| crystal | space group | theory | result |
|---|---|---|---|
| La2PtIn3 | P63/mmc | r2SCAN meta-GGA | first-neighbor distance r(Pt–In) 2.86 angstrom; closest La–La contact distance 3.23 angstrom |
| Ir8Pd | I4/mmm, No. 139 | r2SCAN meta-GGA | closest Ir–Ir contact distance 2.66 angstrom; first-neighbor distance r(Ir–Pd) 2.74 angstrom |